Calculations on tetragonal (P42/nmc) ZrO2 with Ti on 12.5% of the cation sites (clamped to the polar phase's (111) plane at -2% biaxial strain, in its own lowest orientation, one quasi-random Zr28Ti4O64 cell) with r2SCAN (remark: not checked against measurements; the tetragonal cell is distorted, and is tetragonal only on average) yield a smallest pseudocubic lattice constant of 5.058 angstrom, a middle pseudocubic lattice parameter of 5.066 angstrom and a longest pseudocubic lattice parameter of 5.252 angstrom.
With r2SCAN, we obtain for Ge-substituted Hf₀.₅Zr₀.₅O₂ (monoclinic, P21/c) with a Ge cation fraction of 6.25% (unstressed, disorder represented by a single Hf₁₅Zr₁₅Ge₂O₆₄ quasirandom cell) (remark: not checked against measurements) a smallest pseudocubic lattice constant of 5.119 angstrom, a middle pseudocubic lattice parameter of 5.144 angstrom and a longest pseudocubic lattice parameter of 5.346 angstrom.
Calculations on tetragonal (P42/nmc) ZrO₂ co-doped with La on 6.25% and Gd on 6.25% of the cation sites, with compensating vacancies on 3.12% of the O sites (unstressed, disorder represented by a single Zr₂₈La₂Gd₂O₆₂ quasirandom cell) with HSE06 (remark: not checked against measurements) yield a smallest pseudocubic lattice constant of 5.141 angstrom, a middle pseudocubic lattice parameter of 5.142 angstrom and a longest pseudocubic lattice parameter of 5.195 angstrom.
Calculations on Hf₀.₅Zr₀.₅O₂:Ga (6.25 cat%) in the monoclinic P21/c phase with compensating V_O on 1.56% of sites (unstressed, disorder represented by a single Hf₁₅Zr₁₅Ga₂O₆₃ quasirandom cell) with r2SCAN (remark: not checked against measurements) yield a smallest pseudocubic lattice constant of 5.135 angstrom, a middle pseudocubic lattice parameter of 5.170 angstrom and a longest pseudocubic lattice parameter of 5.320 angstrom.
Calculations on antipolar orthorhombic (Pbca) ZrO2 with Al on 9.38% of the cation sites and V on 9.38% of the cation sites (stress-free, one quasi-random Zr26Al3V3O64 cell) with r2SCAN (remark: not checked against measurements) yield a smallest pseudocubic lattice constant of 4.994 angstrom, a middle pseudocubic lattice parameter of 5.080 angstrom and a longest pseudocubic lattice parameter of 5.234 angstrom.
Calculations on Hf₀.₅Zr₀.₅O₂:Yb (6.25 cat%) in the monoclinic P21/c phase with compensating V_O on 1.56% of sites (unstressed, disorder represented by a single Hf₁₅Zr₁₅Yb₂O₆₃ quasirandom cell) with LDA (remark: not checked against measurements) yield a smallest pseudocubic lattice constant of 5.088 angstrom, a middle pseudocubic lattice parameter of 5.161 angstrom and a longest pseudocubic lattice parameter of 5.244 angstrom.
Calculations on ZrO₂ with the monoclinic P21/c structure and dual cation substitution by Ca (6.25%) and W (6.25%) (unstressed, disorder represented by a single Zr₂₈Ca₂W₂O₆₄ quasirandom cell) with PBEsol (remark: not checked against measurements) yield a smallest pseudocubic lattice constant of 5.132 angstrom, a middle pseudocubic lattice parameter of 5.215 angstrom and a longest pseudocubic lattice parameter of 5.291 angstrom.
With r2SCAN+rVV10, we obtain for Hf₀.₅Zr₀.₅O₂ in the centrosymmetric, antipolar orthorhombic Pbca structure (coherent with the (111) plane of the polar phase at +1% biaxial strain, in its own most stable orientation, one SQS supercell (Hf₁₆Zr₁₆O₆₄)) (remark: not checked against measurements) a smallest pseudocubic lattice constant of 5.044 angstrom, a middle pseudocubic lattice parameter of 5.084 angstrom and a longest pseudocubic lattice parameter of 5.264 angstrom.
Calculations on antipolar orthorhombic (Pbca) Hf0.5Zr0.5O2 with Al on 3.12% of the cation sites and F on 1.56% of the anion sites (stress-free, one quasi-random Zr16Hf15AlO63F cell) with LDA (remark: not checked against measurements) yield a smallest pseudocubic lattice constant of 4.960 angstrom, a middle pseudocubic lattice parameter of 5.010 angstrom and a longest pseudocubic lattice parameter of 5.185 angstrom.
With r2SCAN, we obtain for scandium-doped tetragonal ZrO₂ (space group P42/nmc) with Sc on 18.8% of its cation sites and compensating vacancies on 4.69% of its O sites (unstressed, disorder represented by a single Zr₂₆Sc₆O₆₁ quasirandom cell) (remark: not checked against measurements) a smallest pseudocubic lattice constant of 5.086 angstrom, a middle pseudocubic lattice parameter of 5.089 angstrom and a longest pseudocubic lattice parameter of 5.120 angstrom.
With r2SCAN+rVV10, we obtain for Hf₀.₅Zr₀.₅O₂:Be (6.25 cat%) in the monoclinic P21/c phase with compensating V_O on 3.12% of sites (unstressed, disorder represented by a single Hf₁₅Zr₁₅Be₂O₆₂ quasirandom cell) (remark: not checked against measurements) a smallest pseudocubic lattice constant of 5.130 angstrom, a middle pseudocubic lattice parameter of 5.159 angstrom and a longest pseudocubic lattice parameter of 5.312 angstrom.
With LDA, we obtain for ZrO₂ with the monoclinic P21/c structure and dual cation substitution by Gd (6.25%) and Ta (6.25%) (unstressed, disorder represented by a single Zr₂₈Gd₂Ta₂O₆₄ quasirandom cell) (remark: not checked against measurements) a smallest pseudocubic lattice constant of 5.094 angstrom, a middle pseudocubic lattice parameter of 5.195 angstrom and a longest pseudocubic lattice parameter of 5.243 angstrom.
Calculations on the monoclinic P21/c phase of HfO₂ with 6.25 cat.% Al, a compensating O-vacancy site fraction of 1.56% and an uncompensated one of 1.56% (unstressed, disorder represented by a single Hf₃₀Al₂O₆₂ quasirandom cell) with HSE06 (remark: not checked against measurements) yield a smallest pseudocubic lattice constant of 5.120 angstrom, a middle pseudocubic lattice parameter of 5.133 angstrom and a longest pseudocubic lattice parameter of 5.295 angstrom.
With r2SCAN+rVV10, we obtain for antipolar orthorhombic (Pbca) Hf0.5Zr0.5O2 with Sc on 6.25% of the cation sites and compensating vacancies on 1.56% of the O sites (clamped to the polar phase's (001) plane at 0% biaxial strain, in its own lowest orientation, one quasi-random Hf15Zr15Sc2O63 cell) (remark: not checked against measurements) a smallest pseudocubic lattice constant of 5.022 angstrom, a middle pseudocubic lattice parameter of 5.040 angstrom and a longest pseudocubic lattice parameter of 5.241 angstrom.
With r2SCAN+rVV10, we obtain for barium-doped tetragonal HfO₂ (space group P42/nmc) with Ba on 3.12% of its cation sites and compensating vacancies on 1.56% of its O sites (coherent with the (111) plane of the polar phase at 0% biaxial strain, in its own most stable orientation, one SQS supercell (Hf₃₁BaO₆₃)) (remark: not checked against measurements; the tetragonal cell is distorted, and is tetragonal only on average) a smallest pseudocubic lattice constant of 5.092 angstrom, a middle pseudocubic lattice parameter of 5.098 angstrom and a longest pseudocubic lattice parameter of 5.118 angstrom.
With r2SCAN, we obtain for tetragonal (P42/nmc) ZrO2 with Er on 12.5% of the cation sites and compensating vacancies on 3.12% of the O sites (stress-free, one quasi-random Zr28Er4O62 cell) (remark: not checked against measurements) a smallest pseudocubic lattice constant of 5.134 angstrom, a middle pseudocubic lattice parameter of 5.135 angstrom and a longest pseudocubic lattice parameter of 5.171 angstrom.